At the DFT (PBEsol) level, the Y-Ir-Ag-Au compound Y6Ir4AgAu (I4/mmm) shows a formation energy of -0.72 eV/atom.

At the r2SCAN meta-GGA level, the W-Co-Pt-Ni compound W2Co3PtNi2 (Pmm2) (under uniaxial strain of +1.5% in the [001] direction) shows a volume of 12.2 Å³/atom.